First-principles data

formula	theory	result
trigonal MgCl₂(0001) deposited on β-KBiS₂(101̄4), lattice match 2	r²SCAN+rVV10	ideal work of separation 0.196 J/m2; smallest cross-interface atomic separation 3.28 Å; dipole-induced potential shift at the interface -0.123 eV
rhombohedral PdCoO₂(0001) deposited on hexagonal LaGa₂(0001), lattice match 3	r²SCAN+rVV10	ideal work of separation 5.37 J/m2; smallest cross-interface atomic separation 2.22 Å; interfacial contact potential 4.44 eV
P63/mmc BN(0001) on C2/m MnPS3(001), fit 2	r²SCAN+rVV10	ideal work of separation 0.289 J/m2; smallest cross-interface atomic separation 3.25 Å; dipole-induced potential shift at the interface -0.0989 eV
InSe(0001) (P6₃/mmc) deposited on tetragonal Ga₂Te₅(100)	r²SCAN+rVV10	ideal work of separation 0.182 J/m2; smallest cross-interface atomic separation 3.65 Å; dipole-induced potential shift at the interface 0.0559 eV